First-principles data

formula & space group & case & theory & remark & result \\
\hline
NaFeAs & - & (100)-cut slab, ≈8-Å-thick layer, indices in the ordered crystal's lattice basis & revPBE & - & DOS within ~0.2 eV of EF 0.484 states/eV per atom; spin polarisation near the Fermi level -30.97 %; maximum local spin moment 1.998 μ_B \\
GeAsSe & - & neutral Ge vacancy (site 1 of 2) in a sheet, 24-atom supercell & GGA-PBEsol & - & calculated largest spacing between adjacent energy levels near the Fermi level 0.628 eV; calculated HOMO-LUMO gap 0.628 eV \\
trigonal ordered ZnS0.75Se0.25 & P3m1, No. 156 & Cl-for-S substitution (site 1 of 3), substituted fraction x = 1/12 & DFT-LDA & - & substitution energy 1.7 eV \\
orthorhombic ordered W0.5Mo0.5N & Pmm2, No. 25 & neutral Mo vacancy (site 1 of 2), 32-atom supercell & GGA-PBEsol & - & DOS within ~0.4 eV of EF 0.454 states/eV per atom \\
(110)-oriented B2 RuSi surface & - & 10.2 Å thin film & DFT-LDA & - & E_vac − EF 5.2 eV \\
rhombohedral ordered Ge0.25Si0.75 & R3m, No. 160 & neutral Ge vacancy, +1.5% equibiaxial strain in (0001) ∥ cubic {111}, supercell size: 28 atoms & HSE06 hybrid DFT & doubtful & net magnetic moment of the simulation cell (spin only) 0.500 μ_B; maximum local spin moment 0.159 μ_B \\
orthorhombic Ba3SrBiSb & Imm2, No. 44 & - & LAK & - & DOS within ~0.4 eV of EF 0.453 states/eV per atom \\
(001)-oriented S-MgCuAl2 surface & - & 10.6 Å thin film & PET-OMat-S (machine-learned potential) & - & E_surf 1.4 J/m2 \\
rhombohedral Al4PAs2Sb & R3m, No. 160 & - & r2SCAN meta-GGA & - & directionally averaged hole effective mass (harmonic mean) 0.288 mₑ \\
germanane (GeH) & P-3m1, No. 164 & ultrathin sheet, thickness of 2 layers & DFT-LDA & - & me* 0.05 mₑ \\
2H-TaS2 & P6_3/mmc, No. 194 & ultrathin sheet, thickness of 2 layers & PBE+D3(BJ) & - & cleavage energy 0.6 J/m2 \\
K3NaAg8S6 & Cm & - & GGA-PBEsol & - & mixing enthalpy with respect to C2/m K2Ag4S3 and C2/m Na2Ag4S3 6.69 meV per atom \\